Computed values

the reaction AlH2(acac)* → AlH(acac)* + H* on Ru(0001), acac: acetylacetonate; harmonic transition-state theory on rev-vdW-DF2 (remark: this method missed its lab check on barriers); log10 of the forward rate constant in s⁻¹ (200 °C) 13.0; log10 of the forward rate constant in s⁻¹ (300 °C) 13.1; log10 of the forward rate constant in s⁻¹ (400 °C) 13.1; log10 of the backward rate constant in s⁻¹ (300 °C, per site at unit coverages) 12.9; log10 of the reaction probability per collision from the gas (300 °C) 0.0
surface step CH3C(O)CHC(CH2)O* + O* → CH2C(O)CHC(CH2)O* + OH* on the (321) face of molybdenum; harmonic transition-state theory on optB88-vdW//rev-vdW-DF2 (remark: the same calculation in rev-vdW-DF2 missed its lab check on barriers); log10 of the forward rate constant in s⁻¹ (200 °C, per site at unit coverages) -1.4; log10 of the forward rate constant in s⁻¹ (300 °C, per site at unit coverages) 1.1; log10 of the forward rate constant in s⁻¹ (400 °C, per site at unit coverages) 2.9; log10 of the backward rate constant in s⁻¹ (300 °C, per site at unit coverages) 4.6
the reaction CF4* → CF3* + F* on Ir(211); harmonic transition-state theory on rev-vdW-DF2 (remark: this method missed its lab check on barriers; the barrier may be too low, as DFT didn't follow the whole path); log10 of the forward rate constant in s⁻¹ (200 °C) -2.9; log10 of the forward rate constant in s⁻¹ (300 °C) 0.0; log10 of the forward rate constant in s⁻¹ (400 °C) 2.1; log10 of the backward rate constant in s⁻¹ (300 °C, per site at unit coverages) -8.4; log10 of the reaction probability per collision from the gas (300 °C) -13.3
reaction Rh(CH2CHCHCH2)(Cp)* → Rh(CH2CHCCH2)(Cp)* + H* on Rh(111); harmonic transition-state theory on RPBE//rev-vdW-DF2; log10 of the forward rate constant in s⁻¹ (200 °C) 4.5; log10 of the forward rate constant in s⁻¹ (300 °C) 5.9; log10 of the forward rate constant in s⁻¹ (400 °C) 6.8; log10 of the backward rate constant in s⁻¹ (300 °C, per site at unit coverages) -0.4; log10 of the reaction probability per collision from the gas (300 °C) -6.7